N absorbed interstitially just under the Al-terminated Al₃Ta(110) surface, the most weakly bound atom of an adsorbed layer of 4.3 N atoms/nm² (3 per cell), with the others left on the surface, most stable site 2.15 to 5 Å deep; rev-vdW-DF2 (remark: this method missed its lab check on pure metals); E_rel with respect to N_ads 1.06 eV
interstitially dissolved nitrogen just under the stepped (321) face of molybdenum, the most weakly bound atom of an adsorbed layer of 5.4 N atoms/nm² (3 per cell), with the others left on the surface, most stable site up to 2.15 Å deep; r²SCAN+rVV10 on rescaled rev-vdW-DF2 geometries (remark: the same calculation in rev-vdW-DF2 missed its lab check on pure metals); E_rel with respect to N_ads 1.25 eV
N absorbed interstitially just under the Al-terminated Al₃Ti(110) surface, the most weakly bound atom of an adsorbed layer of 10.0 N atoms/nm² (7 per cell), with the others left on the surface, most stable site up to 2.15 Å deep; r²SCAN+rVV10 on rescaled rev-vdW-DF2 geometries (remark: the same calculation in rev-vdW-DF2 missed its lab check on pure metals; the layer reconstructs the surface, and other reconstructions may be lower; a whole plane shifted sideways, so it may depend on the slab's size; metastable, as a structure with a displaced host atom lies lower; reference state: metastable, as a structure with a displaced host atom lies over 1 eV lower); E_rel with respect to N_ads -0.81 eV
interstitial N atom beneath the Pt(111) surface, the most weakly bound atom of an adsorbed layer of 10.6 N atoms/nm² (5 per cell), with the others left on the surface, most stable site up to 2.15 Å deep; r²SCAN+rVV10 on rescaled rev-vdW-DF2 geometries (remark: the same calculation in rev-vdW-DF2 missed its lab check on pure metals; reference state: metastable, as a structure with two adatoms bonded lies lower); E_rel with respect to N_ads 0.11 eV